With rVV10, we obtain for hexagonal W2Se3Te (space group P-6m2) an elastic constant C33 of 54.95 GPa, an elastic constant C44 of 14.95 GPa and a Poisson's ratio (Hill average) of 0.226.